First-principles data

| compound | symmetry | system | functional | result | expt. |
|---|---|---|---|---|---|
| monoclinic NaTcO4 | P21/c | - | r2SCAN+rVV10 | shear modulus 10 GPa; Young's modulus 26 GPa | - |
| rock-salt InP | Fm-3m | (100) surface | r2SCAN | work function 4.7 eV | InP (F-43m): work function 4.65 eV ((100) face, cleaned and annealed surface, UV photoemission) |
| rhombohedral Al2CS | R-3m | - | diffusion Monte Carlo on cohesion (with LDA's fixed nodes, against r2SCAN+rVV10) | correction by diffusion Monte Carlo to the cohesive energy -0.13 eV per atom | - |
| Ba3Y2O6 | I4/mmm | - | r2SCAN | density 5.54 g/cm³; energy above competing phases 48 meV/atom; cohesive energy 6.09 eV/atom | - |
| monoclinic TiNb2C2 | C2/c | - | r2SCAN+DMFT at 600 K with a fixed double counting | magnetic ions' share of the states at the poorer edge of the gap by DMFT, taken as 0 if there is no gap or a wide band sets it 0.00 % | - |
| Sb2C4O5F12 | C2/c | - | r2SCAN+D4 | bulk modulus 10 GPa | - |
| rhombohedral Fe6CoGe | R3m | (01-18)-oriented surface | r2SCAN | surface energy 2.2 J/m² | - |
| rhombohedral La2MgMnO6 | R-3 | (11-20)-oriented surface | r2SCAN | surface energy 1.3 J/m² | - |
| Cu7V6O19 | P-1 | - | r2SCAN+U+rVV10 | density 5.17 g/cm³; energy above competing phases 1 meV/atom | - |
| cubic Ca6ZrO8 | Fm-3m | - | evGW0 | calculated band gap 7.2 eV | - |
| cubic AlCr2S4 | Fd-3m | - | r2SCAN | shear modulus 37 GPa; Young's modulus 97 GPa | - |
| Mg2Ge3O8 | C2/m | - | a learned potential, Reuss's bound at 300 K, on a structure that the potential relaxed and DFT didn't | Reuss bulk modulus at 300 K by a learned potential 158.3 GPa | - |